formula  system  theory  remark  result
MoOCl3* dissociation to MoOCl2* + Cl* on Al/Mo(110) with 14.3 Al atoms/nm²  1.12 nm² cell  harmonic transition-state theory on optB88-vdW//rev-vdW-DF2  the same calculation in rev-vdW-DF2 missed its lab check on clean surfaces' barriers; it may split as it lands; may be too fast, as any rise to the separated fragments isn't counted  log10 k_f(200 °C) in s⁻¹ 12.3; log10 k_f(300 °C) in s⁻¹ 12.5; log10 k_f(400 °C) in s⁻¹ 12.5
Mo(NH3)(CO)4* dissociation to Mo(CO)4* + NH3* on β-Mo2N(001) (Mo/N termination)  -  harmonic transition-state theory on optB88-vdW//rev-vdW-DF2  the same calculation in rev-vdW-DF2 missed its lab check on barriers; only an estimate, as no saddle converged  log10 k_f(200 °C) in s⁻¹ 6.9; log10 k_f(300 °C) in s⁻¹ 8.0; log10 k_f(400 °C) in s⁻¹ 8.7
the reaction CuI* + Al* → AlI* + Cu* on Al/Cu-terminated θ-CuAl2(101)  -  harmonic transition-state theory on optB88-vdW//rev-vdW-DF2  the same calculation in rev-vdW-DF2 missed its lab check on barriers  log10 of the site-normalized forward rate constant in s⁻¹ at unit coverages, 200 °C 9.4; log10 of the site-normalized forward rate constant in s⁻¹ at unit coverages, 300 °C 9.9; log10 of the site-normalized forward rate constant in s⁻¹ at unit coverages, 400 °C 10.3; lg(k_rev/s⁻¹) at 300 °C, site-normalised, unit coverages 10.4
the reaction Al(C2H5)3* → Al(C2H5)2* + C2H5* on Al/Ir-terminated IrAl(110) precovered with 6.8 Cl per nm²  1.02 nm² cell  harmonic transition-state theory on r2SCAN+rVV10//rev-vdW-DF2  the same calculation in rev-vdW-DF2 missed its lab check on clean surfaces' barriers; an adsorbed state may be short-lived; it may split as it lands; the saddle is mainly another motion than the bond's breaking; may be too fast, as any rise to the separated fragments isn't counted  log10 k_f(200 °C) in s⁻¹ 8.2; log10 k_f(300 °C) in s⁻¹ 8.9; log10 k_f(400 °C) in s⁻¹ 9.4
H abstraction from CH3OH* by Me-amd* yielding CH3O* and HMe-amd* on the (0001) surface of cobalt  HMe-amd: N,N'-dimethylacetamidine, Me-amd: N,N'-dimethylacetamidinate  harmonic transition-state theory on rev-vdW-DF2  this method missed its lab check on barriers  log10 of the site-normalized forward rate constant in s⁻¹ at unit coverages, 200 °C 11.1; log10 of the site-normalized forward rate constant in s⁻¹ at unit coverages, 300 °C 11.2; log10 of the site-normalized forward rate constant in s⁻¹ at unit coverages, 400 °C 11.3; lg(k_rev/s⁻¹) at 300 °C, site-normalised, unit coverages 9.9
dissociation of adsorbed CH3CH2CH2 into adsorbed CH3CHCH2 and H on the Si/Ti-terminated Ti5Si3(0001) surface  -  harmonic transition-state theory on rev-vdW-DF2  this method missed its lab check on barriers; the program warned about an electronic state  log10 k_f(200 °C) in s⁻¹ 5.4; log10 k_f(300 °C) in s⁻¹ 6.7; log10 k_f(400 °C) in s⁻¹ 7.6; lg(k_rev/s⁻¹) at 300 °C, site-normalised, unit coverages -0.5
Si2Cl6* → 2SiCl3* step on Si-terminated NiSi2(111) + 15.6 Ni/nm²  1.15 nm² cell  harmonic transition-state theory on rev-vdW-DF2  this method missed its lab check on clean surfaces' barriers; only an estimate, as no saddle converged; further bonds break past the saddle  log10 k_f(200 °C) in s⁻¹ 10.0; log10 k_f(300 °C) in s⁻¹ 10.4; log10 k_f(400 °C) in s⁻¹ 10.7; lg(k_rev/s⁻¹) at 300 °C, site-normalised, unit coverages -10.8; log10 of the reactive uptake coefficient per gas-surface collision at T = 300 °C 0.0
dissociation of adsorbed Ta(HCl)NCl4 to adsorbed TaNCl4 and HCl on N-terminated ε-TaN(10-11)  -  harmonic transition-state theory on RPBE//rev-vdW-DF2  no saddle, as the path falls straight to the products; a reactant or product has no intact minimum; further bonds break past the saddle  log10 k_f(200 °C) in s⁻¹ 13.0; log10 k_f(300 °C) in s⁻¹ 13.1; log10 k_f(400 °C) in s⁻¹ 13.1
the reaction Al(CH3)2Cl* → Al(CH3)2* + Cl* on Al/Ni-terminated NiAl(110) precovered with 2.4 acac per nm²  1.64 nm² cell, acac: acetylacetonate  harmonic transition-state theory on RPBE//rev-vdW-DF2  the saddle has no imaginary mode on a rigid slab; may be too fast, as any rise to the separated fragments isn't counted; the reactant is unbound in this method, so this means little  log10 k_f(200 °C) in s⁻¹ 12.4; log10 k_f(300 °C) in s⁻¹ 12.4; log10 k_f(400 °C) in s⁻¹ 12.5
reaction Ir(hfac)(CO)2* → Ir(hfac)(CO)* + CO* on Ir(100)  hfac: hexafluoroacetylacetonate  harmonic transition-state theory on optB88-vdW//rev-vdW-DF2  the same calculation in rev-vdW-DF2 missed its lab check on barriers; the barrier may be too low, as DFT didn't follow the whole path; it probably has a faster way to split  log10 k_f(200 °C) in s⁻¹ 11.4; log10 k_f(300 °C) in s⁻¹ 11.7; log10 k_f(400 °C) in s⁻¹ 11.8; log10 of the reactive uptake coefficient per gas-surface collision at T = 300 °C 0.0
reaction Ru(CH2CHCH2)2(cod)* + O* → Ru(cyclo[CCH2CH2CHCHCH2CH2CH])(CH2CHCH2)2* + OH* on Ru(0001) precovered with 7.5 O per nm²  1.59 nm² cell, cod: 1,5-cyclooctadiene  harmonic transition-state theory on RPBE//rev-vdW-DF2  the barrier may be too high, as the path starts above the reactants' lowest state; may be too fast, as any rise to the separated fragments isn't counted  log10 of the site-normalized forward rate constant in s⁻¹ at unit coverages, 200 °C -14.6; log10 of the site-normalized forward rate constant in s⁻¹ at unit coverages, 300 °C -9.9; log10 of the site-normalized forward rate constant in s⁻¹ at unit coverages, 400 °C -6.6
reaction Sc(Me-amd)(Cp)* → Sc(Cp)* + Me-amd* on Sc/Si-terminated ScSi(010) (axes c < a < b)  Me-amd: N,N'-dimethylacetamidinate  harmonic transition-state theory on optB88-vdW//rev-vdW-DF2  the same calculation in rev-vdW-DF2 missed its lab check on barriers  log10 k_f(200 °C) in s⁻¹ -7.7; log10 k_f(300 °C) in s⁻¹ -4.0; log10 k_f(400 °C) in s⁻¹ -1.5; lg(k_rev/s⁻¹) at 300 °C, site-normalised, unit coverages 7.4
Ni(TMEDA)Cl2* + AlH3* → Ni(TMEDA)Cl* + AlH3Cl* on Al-terminated Ni2Al3(10-11)  tmeda: tetramethylethylenediamine  harmonic transition-state theory on r2SCAN+rVV10//rev-vdW-DF2  the same calculation in rev-vdW-DF2 missed its lab check on barriers; an earlier saddle may be higher  log10 of the site-normalized forward rate constant in s⁻¹ at unit coverages, 200 °C 5.1; log10 of the site-normalized forward rate constant in s⁻¹ at unit coverages, 300 °C 6.5; log10 of the site-normalized forward rate constant in s⁻¹ at unit coverages, 400 °C 7.4; lg(k_rev/s⁻¹) at 300 °C, site-normalised, unit coverages 2.1
formation of cyclo[C(CH2CH3)CH2CH2CHCH]* and H* from cyclo[C(CH2CH3)CH2CH2CH2CH]* on the Rh(100) facet  -  harmonic transition-state theory on rev-vdW-DF2  this method missed its lab check on barriers  log10 k_f(200 °C) in s⁻¹ 11.2; log10 k_f(300 °C) in s⁻¹ 11.6; log10 k_f(400 °C) in s⁻¹ 11.8; lg(k_rev/s⁻¹) at 300 °C, site-normalised, unit coverages 6.7; log10 of the reactive uptake coefficient per gas-surface collision at T = 300 °C 0.0
elementary step cyclo[C(O)CCH2CH2CHCCH2CH2]* + O* -> cyclo[C(O)CCHCH2CHCCH2CH2]* + OH* on the Pt(111) surface  -  harmonic transition-state theory on rev-vdW-DF2  this method missed its lab check on barriers  log10 of the site-normalized forward rate constant in s⁻¹ at unit coverages, 200 °C 3.6; log10 of the site-normalized forward rate constant in s⁻¹ at unit coverages, 300 °C 5.2; log10 of the site-normalized forward rate constant in s⁻¹ at unit coverages, 400 °C 6.4; lg(k_rev/s⁻¹) at 300 °C, site-normalised, unit coverages 0.8
H2* → 2 H* on aluminum/scandium-terminated Al3Sc(111) precovered with 6.0 iodine atoms per square nanometre  1.16 nm² cell  harmonic transition-state theory on r2SCAN+rVV10//rev-vdW-DF2  the same calculation in rev-vdW-DF2 missed its lab check on clean surfaces' barriers  log10 k_f(200 °C) in s⁻¹ 6.8; log10 k_f(300 °C) in s⁻¹ 7.3; log10 k_f(400 °C) in s⁻¹ 7.6; lg(k_rev/s⁻¹) at 300 °C, site-normalised, unit coverages 4.5; log10 of the reactive sticking coefficient at 300 °C, neglecting site blocking by the layer -4.3
CH2CC* → CHCC* + H* on D0₂₃-ZrAl3(110), Al-terminated  -  harmonic transition-state theory on RPBE//rev-vdW-DF2  -  log10 k_f(200 °C) in s⁻¹ 0.6; log10 k_f(300 °C) in s⁻¹ 2.8; log10 k_f(400 °C) in s⁻¹ 4.4
CoSi2(110) surface reaction SiHN(C(CH3)(NCH(CH3)2))(CH(CH3)2) → iPr-amd + SiH (Co/Si termination, all species adsorbed)  iPr-amd: N,N'-diisopropylacetamidinate  harmonic transition-state theory on optB88-vdW//rev-vdW-DF2  the same calculation in rev-vdW-DF2 missed its lab check on barriers; the barrier may be too low, as DFT didn't follow the whole path  log10 k_f(200 °C) in s⁻¹ 6.5; log10 k_f(300 °C) in s⁻¹ 7.7; log10 k_f(400 °C) in s⁻¹ 8.6; lg(k_rev/s⁻¹) at 300 °C, site-normalised, unit coverages 3.3
surface reaction CH3N(C)CH2CHCH2_ads → CH3N(C)CH2CCH2_ads + H_ads on single-crystal Ni(111)  -  harmonic transition-state theory on RPBE//rev-vdW-DF2  -  log10 k_f(200 °C) in s⁻¹ 6.0; log10 k_f(300 °C) in s⁻¹ 7.2; log10 k_f(400 °C) in s⁻¹ 8.1; lg(k_rev/s⁻¹) at 300 °C, site-normalised, unit coverages 8.0
the reaction SiH3N(CH3)2* → SiH2N(CH3)2* + H* on Ni/Si-terminated NiSi(111) precovered with 2.6 PF3 per nm²  1.16 nm² cell  harmonic transition-state theory on RPBE//rev-vdW-DF2  the layer rearranges into a higher form than its reference, and a lower one may exist; an adsorbed state may be short-lived; the saddle has no imaginary mode on a rigid slab; may be too fast, as any rise to the separated fragments isn't counted; the reactant is unbound in this method, so this means little  log10 k_f(200 °C) in s⁻¹ 6.2; log10 k_f(300 °C) in s⁻¹ 7.3; log10 k_f(400 °C) in s⁻¹ 8.1
reaction SiH3CH3* → SiH2CH3* + H* on Si-terminated tetragonal WSi2(112) precovered with 4.8 CH3 per nm²  1.24 nm² cell  harmonic transition-state theory on rev-vdW-DF2  this method missed its lab check on clean surfaces' barriers; the surface itself rearranges; the layer rearranges into a higher form than its reference, and a lower one may exist; the barrier may be too low, as DFT didn't follow the whole path; DFT didn't follow the whole path  log10 k_f(200 °C) in s⁻¹ 2.9; log10 k_f(300 °C) in s⁻¹ 4.3; log10 k_f(400 °C) in s⁻¹ 5.4; lg(k_rev/s⁻¹) at 300 °C, site-normalised, unit coverages 3.3; log10 of the reactive sticking coefficient at 300 °C, neglecting site blocking by the layer -9.1
the reaction CH4* → CH3* + H* on Mo/Si-terminated tetragonal MoSi2(110)  -  harmonic transition-state theory on rev-vdW-DF2  this method missed its lab check on barriers  log10 k_f(200 °C) in s⁻¹ 3.4; log10 k_f(300 °C) in s⁻¹ 4.8; log10 k_f(400 °C) in s⁻¹ 5.9; lg(k_rev/s⁻¹) at 300 °C, site-normalised, unit coverages 9.0; log10 of the reactive uptake coefficient per gas-surface collision at T = 300 °C -6.9
reaction Ru(EtCp)2* → Ru(EtCp)* + (EtCp)* on Al/Ru-terminated RuAl(110)  -  harmonic transition-state theory on optB88-vdW//rev-vdW-DF2  the same calculation in rev-vdW-DF2 missed its lab check on barriers; the saddle is mainly another motion than the bond's breaking  log10 k_f(200 °C) in s⁻¹ -6.4; log10 k_f(300 °C) in s⁻¹ -3.0; log10 k_f(400 °C) in s⁻¹ -0.5; lg(k_rev/s⁻¹) at 300 °C, site-normalised, unit coverages -17.9; log10 of the reactive uptake coefficient per gas-surface collision at T = 300 °C -9.0
reaction HfCpCl3* → HfCpCl2* + Cl* on Hf/N-terminated HfN(100)  -  harmonic transition-state theory on rev-vdW-DF2  this method missed its lab check on barriers  log10 k_f(200 °C) in s⁻¹ 9.4; log10 k_f(300 °C) in s⁻¹ 9.9; log10 k_f(400 °C) in s⁻¹ 10.3; lg(k_rev/s⁻¹) at 300 °C, site-normalised, unit coverages 8.4; log10 of the reactive uptake coefficient per gas-surface collision at T = 300 °C 0.0
reaction Ni(CO)4* → Ni(CO)3* + CO* on Ni-terminated δ-Ni2Si(100) (axes b < a < c) precovered with 3.8 CO per nm²  1.05 nm² cell  harmonic transition-state theory on r2SCAN+rVV10//rev-vdW-DF2  the same calculation in rev-vdW-DF2 missed its lab check on clean surfaces' barriers; the layer rearranges into a higher form than its reference, and a lower one may exist; it may split as it lands; only an estimate, as no saddle converged; may be too fast, as any rise to the separated fragments isn't counted  log10 k_f(200 °C) in s⁻¹ 12.2; log10 k_f(300 °C) in s⁻¹ 12.2; log10 k_f(400 °C) in s⁻¹ 12.3
dissociation of adsorbed SiH3Cl into SiH2Cl* and H* on Si-terminated Mo3Si(110) bearing 3.0 CO per nm²  1.35 nm² cell  harmonic transition-state theory on r2SCAN+rVV10//rev-vdW-DF2  the same calculation in rev-vdW-DF2 missed its lab check on clean surfaces' barriers  log10 k_f(200 °C) in s⁻¹ 10.8; log10 k_f(300 °C) in s⁻¹ 11.3; log10 k_f(400 °C) in s⁻¹ 11.6; log10 of the reactive sticking coefficient at 300 °C, neglecting site blocking by the layer 0.0
reaction CuH* + H* → Cu* + H2* on Al/Cu-terminated η2-CuAl(001) (axes b < c < a)  -  harmonic transition-state theory on r2SCAN+rVV10//rev-vdW-DF2  the same calculation in rev-vdW-DF2 missed its lab check on barriers; the saddle is only one stage's, and another may be higher; a lower minimum lies just before the saddle; DFT didn't follow the whole path  log10 of the site-normalized forward rate constant in s⁻¹ at unit coverages, 200 °C 4.1; log10 of the site-normalized forward rate constant in s⁻¹ at unit coverages, 300 °C 6.3; log10 of the site-normalized forward rate constant in s⁻¹ at unit coverages, 400 °C 7.3